trigonal B2 O6 Pb2 Sr1 (No. 147) / r2SCAN+rVV10 / formation energy relative to the convex hull: 38 meV atom⁻¹ / cohesive energy Ec: 5.76 eV atom⁻¹ / density ρ: 5.55 g/cm^3 / ΔHf (incl. SOC): -2.275 eV atom⁻¹
tetragonal B2 Ge4 Ni9 (No. 121) / r2SCAN / number of 3d electrons per nickel atom in filled states: 8.9 / centre of gravity of the occupied Ni 3d states with respect to the Fermi energy: -2.45 eV / number of 4s electrons per germanium atom in filled states: 1.5 / centre of gravity of the occupied Ge 4s states with respect to the Fermi energy: -9.83 eV / number of 4p electrons per germanium atom in filled states: 3.0 / centre of gravity of the occupied Ge 4p states with respect to the Fermi energy: -4.61 eV
hexagonal Ba1 Sb3 Zn3 (No. 176) / r2SCAN+rVV10 / ε2^inter(0.5 eV): 18 / ε2^inter(0.75 eV): 13 / ε2^inter(1 eV): 9.3 / ε2^inter(1.25 eV): 8.7 / ε2^inter(1.5 eV): 5.5 / ε2^inter(2 eV): 4.4
cubic Ca6 In2 O1 (No. 225) / r2SCAN / number of interstitial electrons per formula unit: 0.55